DFT results

Compound & Case & Method & Remark & Fermi contact term for ⁶⁹Ga [MHz] & ⁶⁹Ga anisotropic hyperfine parameter b (A∥ = a + 2b) [MHz] \\
\hline
GaN & lithium–manganese defect pair (Li$_{\mathrm{Ga}}$–Mn$_{\mathrm{Ga}}$), charge -2, spin 2, about Cs symmetry, nucleus: Ga with 4 N at 1.92 to 1.96 Å, 3.2 Å from the atom with the most spin, mean of 2 alike & HSE & the isotropic part lacks core polarization & 10.9 & 0.76 \\